Simulation summary

formula & symmetry & method & result \\
\hline
Ca$_{3}$Cr$_{3}$N$_{5}$ & P$\bar{1}$ & r2SCAN & stiffness coefficient c$_{24}$ 0.3 GPa; stiffness coefficient c$_{25}$ -9.7 GPa; stiffness coefficient c$_{26}$ 19.4 GPa; stiffness coefficient c$_{34}$ -2.9 GPa; stiffness coefficient c$_{35}$ -18.5 GPa; stiffness coefficient c$_{36}$ 0.6 GPa \\
Ti3TaN & Pm-3m & r2SCAN & stiffness coefficient c$_{11}$ 281 GPa; stiffness coefficient c$_{12}$ 141 GPa; stiffness coefficient c$_{44}$ 119 GPa \\
Cr$_{3}$PdP$_{4}$ & Pm & r2SCAN & stiffness coefficient c$_{11}$ 220 GPa; stiffness coefficient c$_{12}$ 42.1 GPa; stiffness coefficient c$_{13}$ 65.5 GPa; stiffness coefficient c$_{22}$ 147 GPa; stiffness coefficient c$_{23}$ 59.1 GPa; stiffness coefficient c$_{33}$ 201 GPa \\
Mn$_{2}$VAl & P4/mmm & r2SCAN & stiffness coefficient c$_{11}$ 251 GPa; stiffness coefficient c$_{12}$ -7.0 GPa; stiffness coefficient c$_{13}$ 77.4 GPa; stiffness coefficient c$_{33}$ 175 GPa; stiffness coefficient c$_{44}$ 121 GPa; stiffness coefficient c$_{66}$ 52.4 GPa \\
InSbO$_{3}$ & R$\bar{3}$ & r2SCAN+rVV10 & stiffness coefficient c$_{15}$ 2.8 GPa \\
LaInS3 & P21/m & r2SCAN & stiffness coefficient c$_{46}$ 3.4 GPa \\
Ca$_{2}$Mg$_{3}$Ag$_{2}$ & C2/m & r2SCAN & stiffness coefficient c$_{44}$ 37.0 GPa; stiffness coefficient c$_{55}$ 17.5 GPa; stiffness coefficient c$_{66}$ 24.5 GPa; stiffness coefficient c$_{15}$ -0.2 GPa; stiffness coefficient c$_{25}$ 1.9 GPa; stiffness coefficient c$_{35}$ 6.2 GPa \\
MgMnP$_{2}$O$_{7}$ & P$\bar{1}$ & r2SCAN+U & stiffness coefficient c$_{44}$ 43.1 GPa; stiffness coefficient c$_{55}$ 39.5 GPa; stiffness coefficient c$_{66}$ 47.5 GPa; stiffness coefficient c$_{14}$ 0.7 GPa; stiffness coefficient c$_{15}$ 30.9 GPa; stiffness coefficient c$_{16}$ 0.5 GPa \\